## YLiCs2F6 (Fm-3m, #225)
DFT (r2SCAN) results
hole self-trapping energy: 1.74 eV
depth of the self-trapped hole's level: 4.70 eV

## Li3Cs4F7 (P321, #150)
DFT (r2SCAN) results
hole self-trapping energy: 1.18 eV
depth of the self-trapped hole's level: 3.90 eV

## Rb3MoO5H (C2, #5)
DFT (r2SCAN) results
hole self-trapping energy: 0.84 eV
depth of the self-trapped hole's level: 1.87 eV

## lithium tungstate (I-42d, #122)
DFT (r2SCAN) results
hole self-trapping energy: 0.58 eV
depth of the self-trapped hole's level: 1.97 eV

## MgLi2OF2 (I4/mmm, #139)
DFT (r2SCAN) results
hole self-trapping energy: 0.84 eV
depth of the self-trapped hole's level: 2.30 eV

## NaMgCl3 (R-3)
DFT (r2SCAN) results
hole self-trapping energy: 1.10 eV
depth of the self-trapped hole's level: 3.17 eV

## MgCuLiCl4 (Imma, #74)
r²SCAN+rVV10 results
hole self-trapping energy: 0.31 eV
depth of the self-trapped hole's level: 0.78 eV

## LiCsBr2 (P4/nmm, #129)
r²SCAN+rVV10 results
hole self-trapping energy: 0.89 eV
depth of the self-trapped hole's level: 2.54 eV
hole hopping barrier: 0.11 eV

## Ba3(AsO4)2 (R-3m)
DFT (r2SCAN) results
hole self-trapping energy: 0.99 eV
depth of the self-trapped hole's level: 2.79 eV

## YLiO2 (Pnma, #62)
DFT (r2SCAN) results
hole self-trapping energy: 0.53 eV
depth of the self-trapped hole's level: 1.63 eV

## CuCsO (Cmcm, #63)
r²SCAN+rVV10 results
remark: no self-trapped carrier was found
hole self-trapping energy: 0.00 eV

## Cs3MgCl5 (I4/mcm)
r²SCAN+rVV10 results
hole self-trapping energy: 0.81 eV
depth of the self-trapped hole's level: 1.82 eV

## Ca2Li2O3 (R-3m, #166)
DFT (r2SCAN) results
hole self-trapping energy: 0.38 eV
depth of the self-trapped hole's level: 1.41 eV

## cerussite (lead carbonate) (Pnma, #62)
DFT (r2SCAN) results
hole self-trapping energy: 0.85 eV
depth of the self-trapped hole's level: 2.02 eV

## AlLiSiO4 (I2_12_12_1, #24)
DFT (r2SCAN) results
hole self-trapping energy: 0.79 eV
depth of the self-trapped hole's level: 2.20 eV

## aluminum vanadate (Cmcm, #63)
r²SCAN+rVV10 results
hole self-trapping energy: 0.11 eV
depth of the self-trapped hole's level: 0.59 eV